DFT results

[r2SCAN meta-GGA] Ca5Ir3O12 in P-62m, Mn substituting for Ir, 1 in 6 (remark: doubtful: the cells may be in different spin or electronic states, so their differences needn't come from the stated change): substitution energy = -4.19 eV
[MACE-MPA-0 (machine-learned potential)] Mn₃Fe₃PtNi in P4mm, #99, substitutional vanadium on the Mn site (next to 4 Fe, 4 Mn and 4 Ni), 1-in-12 replacement: substitution energy = -0.51 eV
[DFT (PBEsol)] RuPt12Pd3 in P4/mmm, Ag substituting for Pt (site 4 of 5), 1 in 24: substitution energy = 0.46 eV
[r2SCAN meta-GGA] La₉In₃N₂ in P-3m1, #164, Sn(In) (site 2 of 2), 1-in-6 replacement: substitution energy = -0.57 eV
[rVV10] Ta2W3S5Se5 in Cm, P substituting for Se (site 1 of 5), 1 in 15: substitution energy = 1.08 eV
[BEEF-vdW] MgVO₃ in Cmcm, #63, Mo(V), 1-in-6 replacement (remark: doubtful: it includes the strain energy of another functional's geometry): substitution energy = 2.63 eV
[r2SCAN meta-GGA] Pd₂AgTe₄ in Fd-3m, #227, Bi(Ag), 1-in-8 replacement (remark: doubtful): substitution energy = 0.54 eV
[DFT-LDA] purple plague (AuAl₂) in Fm-3m, #225, Mn(Al), 1-in-16 replacement (remark: doubtful: it includes the strain energy of another functional's geometry): substitution energy = 1.90 eV
[DFT (PBEsol)] rhombohedral potassium niobium oxide, Zr(K), 1-in-7 replacement: substitution energy = -0.36 eV
[DFT (PBEsol)] Ba2Au6ZnGa in R-3m, Si substituting for Ga, 1 in 4: substitution energy = -0.15 eV
[PET-OMat-S (machine-learned potential)] Zr3CuAl3Si2 in P31m, In substituting for Al, 1 in 9: substitution energy = 1.04 eV
[DFT (PBEsol)] Rh₂Si in Pnma, #62, Al(Si), 1-in-8 replacement: substitution energy = 0.34 eV
[r2SCAN meta-GGA] LaZrSi in P4/nmm, Hf substituting for Zr, 1 in 8: substitution energy = 0.15 eV
[DFT (PBEsol)] Y₂ScAlN₄ in C2/m, #12, Ti(Y), 1-in-8 replacement: substitution energy = -0.33 eV
[DFT (PBEsol)] Hf₃Ta₄NbC₈ in P2/m, #10, B(C) (next to 3 Hf, 1 Nb and 2 Ta), 1-in-16 replacement: substitution energy = 0.53 eV
[DFT (PBEsol)] In₂Al₃BAs₆ in Cm, #8, Si(In) (site 2 of 2), 1-in-6 replacement: substitution energy = 0.57 eV
[DFT (PBEsol)] Zr2Co3Si4 in P21/c, Ta substituting for Zr, 1 in 8: substitution energy = 0.91 eV
[r2SCAN-L] Cd₂Zn₄S₃Te₃ in P3m1, #156, Hg(Cd) (next to 3 S and 1 Te), 1-in-8 replacement (remark: doubtful: it includes the strain energy of another functional's geometry): substitution energy = 1.17 eV
[r2SCAN meta-GGA] Pt₂B in P6₃/mmc, #194, F(B), 1-in-8 replacement: substitution energy = 0.91 eV
[BEEF-vdW] BaZn₃Ga₄ in P4/mmm, #123, Pb(Ga), 1-in-16 replacement (remark: doubtful: it includes the strain energy of another functional's geometry): substitution energy = 0.41 eV
[PET-OMat-S+D3(BJ) (machine-learned potential)] CaHfN₂ in R-3m, #166, Cd(Ca), 1-in-16 replacement: substitution energy = 3.23 eV
[r2SCAN+SOC] In₂Si₂O₇ (indium disilicate) in C2/m, #12, Te(In), 1-in-10 replacement (remark: doubtful: a missing or small moment may come from starting with too little spin, or none): substitution energy = 4.84 eV
[DFT (PBEsol)] ScHf₂ZrN₄ in P2/m, #10, O(N) (next to 3 Hf, 1 Sc and 2 Zr), 1-in-16 replacement: substitution energy = -1.33 eV
[DFT (PBEsol)] Cu3Au-type Pt₃Sn, Al(Pt), 1-in-24 replacement: substitution energy = -0.44 eV
[r2SCAN meta-GGA] SrPt₂Cd₄ in P4₂/mnm, #136, Pd(Pt), 1-in-8 replacement: substitution energy = 0.23 eV
[DFT (PBEsol)] Hf₂Zn₂Ga in P4/mbm, #127, Hg(Ga), 1-in-6 replacement: substitution energy = 0.36 eV
[HSE06 hybrid DFT] Ca₂MgO₃ in P-3m1, #164, As(O) (next to 3 Ca and 3 Mg), 1-in-12 replacement: substitution energy = 7.88 eV
[PET-OMat-S (machine-learned potential)] Ca2YAu2AgIn3 in Cm, Cd substituting for Ca, 1 in 6: substitution energy = 1.45 eV
[DFT (PBEsol)] MgZrGa6 in P4/mmm, Cd substituting for Ga (site 2 of 2), 1 in 24: substitution energy = 0.41 eV
[r2SCAN meta-GGA] GeSi₁₂C in R3m, #160, In(Ge), 1-in-4 replacement: substitution energy = 1.47 eV
[r2SCAN meta-GGA] TiFe₆Sn₆ in P6/mmm, #191, In(Sn) (site 1 of 3), 1-in-18 replacement (remark: not the ground state): substitution energy = 0.03 eV
[SG4] 1T-tantalum(IV) sulfide, Ga(Ta), 1-in-9 replacement (remark: doubtful: it includes the strain energy of another functional's geometry): substitution energy = 2.22 eV